DFT results

With transition-state theory on r2SCAN+rVV10, we obtain for an individual Mo adatom on Cu(110) at +1.5% (tensile) in-plane biaxial strain (remark: not checked against measurements; the adatom is metastable, as it's lower once it enters or rearranges the surface; the prefactor is assumed, and may be tenfold off) a rate constant k_ex(25 °C) per path for exchange with a surface atom of 9e+07 s⁻¹, a rate constant k_ex(100 °C) per path for exchange with a surface atom of 6.4e+08 s⁻¹, a rate constant k_ex(250 °C) per path for exchange with a surface atom of 5.9e+09 s⁻¹ and a rate constant k_ex(400 °C) per path for exchange with a surface atom of 2e+10 s⁻¹.